Crystal & Space group & Case & Method & Result \\
\hline
trigonal Ag$_2$CaSe$_2$ & P-3m1, no. 164 & - & AFQMC & atomisation energy per atom 3.477 eV atom⁻¹ \\
orthorhombic W$_2$Cr$_3$V & Amm2, no. 38 & - & HSE06 & near-Fermi-level density of states (DOS, window half-width ≈ 0.4 eV) 0.378 states/eV per atom; Voigt–Reuss–Hill shear modulus 117.3 GPa; E$_{VRH}$ 309.8 GPa; highest Γ-point phonon frequency of the simulation cell 393.1 cm⁻¹; mixing enthalpy with respect to I4/mmm V$_2$W and I4/mmm Cr$_2$W -50.77 meV atom⁻¹; Voigt-Reuss-Hill Poisson ratio ν$_{VRH}$ 0.321 \\
monoclinic HgMg$_2$SeTe$_2$ & Cm, no. 8 & - & MACE-MPA-0 (machine-learned potential) & incompressibility 36 GPa \\
monoclinic CdMg$_5$S$_6$ & C2/m, no. 12 & - & SCAN+rVV10 & calculated direct gap E$_g$,dir 2.588 eV \\
tetragonal AlPtPd$_2$ & P4/mmm, no. 123 & - & PBEsol+SOC & near-Fermi-level density of states (DOS, window half-width ≈ 0.2 eV) 0.554 states/eV per atom; average electron speed at the Fermi level 5.101 10⁵ m/s \\
CaB2SiO6 & R-3 & +1% biaxial strain in the (11-20) plane & GGA-PBEsol & ε$_s$ 9.2 \\
Na2GeN2 & I4/mmm & -1.5% biaxial strain in the (100) plane & r²SCAN & strain energy per atom 3.015 meV atom⁻¹; mean in-plane normal stress in the tension-positive convention -2.032 GPa \\
triclinic ordered Mg$_{0.5}$Zn$_{0.5}$SiSb$_{1.5}$P$_{0.5}$ & P1, no. 1 & uniaxial strain ε = -0.8% along [001] & r²SCAN & volume per atom 26.2 A^3/atom \\